First-principles data

Task: estimate the HSE06 result for NbAu2 (space group P6/mmm) (r2SCAN structure) (remark: the lattice has imaginary phonons at 295 K in one or more functionals).
Answer: product ρλ of resistivity and mean free path (constant mean free path, along a) 36.0 ×10⁻¹⁶ Ω m², product ρλ of resistivity and mean free path (constant mean free path, along c) 9.43 ×10⁻¹⁶ Ω m² and product ρλ of resistivity and mean free path (constant mean free path, from the conductivity's mean over directions) 18.6 ×10⁻¹⁶ Ω m²

Task: estimate the r²SCAN result for Be<sub>17</sub>Zr<sub>2</sub> (space group R-3m) (r²SCAN geometry).
Answer: product ρλ of resistivity and mean free path (constant mean free path, along a) 18.5 ×10⁻¹⁶ Ω m², product ρλ of resistivity and mean free path (constant mean free path, along c) 17.7 ×10⁻¹⁶ Ω m² and product ρλ of resistivity and mean free path (constant mean free path, from the conductivity's mean over directions) 18.3 ×10⁻¹⁶ Ω m²